DFT results

OH-terminated m-ZrO₂(001) (7.5 bridging OH nm⁻²), surface O atom (bonded to 2 Zr, and to Si of the adsorbate; level with the adsorbate-free surface's top heavy atom) beside the adsorbed product of the step O-H* + SiMe3(NMe2) → O-SiMe3* + HNMe2, coverage 0.93 per nm² / r2SCAN on r2SCAN+rVV10 geometries (remark: the product may have lower forms) / Bader charge of O (ground state): -1.50 e / Bader charge of O (with the core hole, counting its charge): -0.90 e
F-terminated amorphous Al₂O₃ (7.2 F nm⁻²), C atom (bonded to H and 2 C; one of 3 alike) of intact adsorbed MgCp2, coverage 0.90 per nm² / PBEsol ΔSCF on r2SCAN+rVV10 geometries (remark: its lab check passed, but had no case like this; one small patch, and a learned potential made the glass; the surface is metastable, as it has a lower form; partly dissociated, with a bond stretched by over 18%; a bond of the surface opens) / core-level C 1s binding energy (from the vacuum level of the adsorbate-free surface, calibrated to one measured line): 290.75 eV
AlP (F4̄3m), in tension along [110], other stresses relaxed / r2SCAN meta-GGA / transverse strain (perpendicular to the load and to [001], at 15% tensile strain): 0.2 % / transverse strain (perpendicular to the load and to [001], at 17.5% tensile strain): 0.2 % / transverse strain (perpendicular to the load and to [001], at 20% tensile strain): 0.3 % / transverse strain (perpendicular to the load and to [001], at 22.5% tensile strain): 0.3 % / transverse strain (perpendicular to the load and to [001], at 25% tensile strain): 0.3 % / transverse strain (perpendicular to the load and to [001], at 27.5% tensile strain): 0.1 %
HCl-modified H-Si(110) (originally one H on each top Si, 2.4 HCl/nm² added), recoil ejection of SiHCl2 from the surface, kick along the outward normal to the group SiHCl2 as a whole, which has 1 Si-Si bond to the surface and whose Si lies 1.19 Å below the highest atom, 1.25 nm² cell at 0 K / r2SCAN meta-GGA / length of its Si-Si bond to the surface (before the kick): 2.34 Å / mean Si-Cl bond length within the group (before the kick): 2.05 Å / Si-H bond length within the group (before the kick): 1.48 Å / total Bader charge of the group (before the kick): -0.31 e
reaction SiHCl₃* → SiHCl₂* + Cl* on Si-terminated NiSi₂(111) precovered with 5.2 CH₂CHCH₂ per nm², 1.15 nm² cell / harmonic transition-state theory on optB88-vdW//rev-vdW-DF2 (remark: the same calculation in rev-vdW-DF2 missed its lab check on clean surfaces' barriers; the layer has a lower arrangement that the search missed; the surface itself rearranges; the search may have missed a lower arrangement of the layer; the barrier may be too low, as DFT didn't follow the whole path) / log10 of the reaction probability per collision from the gas (300 °C, if the layer doesn't block it): -16.8
F-terminated amorphous HfO₂ (6.7 F nm⁻²), Cl atom (bonded to Zr, and to Hf of the surface; one of 2 alike) of intact adsorbed ZrCl4, coverage 0.84 per nm² / r2SCAN on r2SCAN+rVV10 geometries (remark: one small patch, and a learned potential made the glass; the surface is metastable, as it has a lower form; a bond of the surface opens) / Bader charge of Cl (ground state): -0.63 e / Bader charge of Cl (with the core hole, counting its charge): 0.07 e / adsorbate's gain of Bader electrons with the core hole (which overstates the charge transfer): 0.17 / range of the initial-state Cl 2p3/2 shifts over the like atoms (highest less lowest): 0.23 eV
ferroelectric Pca2_1 Hf₀.₅Zr₀.₅O₂(001) film sandwiched between N-terminated TiN(111) electrodes under short-circuit conditions, 8 cation planes thick, ordered alloy, rock-salt TiN strained to fit the film, abrupt single-domain model, polarization counted from cubic fluorite, with 1/2 H added for each outermost cation at its top interface / TASK on r2SCAN+rVV10 geometries (remark: not checked against measurements; an electrode reconstructed; such voltages were far off in lab checks, mostly with the wrong sign) / built-in voltage (top electron barrier minus bottom, at zero displacement field): -0.41 V
amorphous phase of In-Ga-Zn-O with 2:1:3 cation stoichiometry, Zn atom (bonded to 3 O at 1.86 to 2.01 Å), defect-free, quenched sample 3 / HSE06 on r2SCAN geometries (remark: such values missed their lab check; a learned potential made the glass) / quadrupole coupling C_Q of ⁶⁷Zn: 47.0 MHz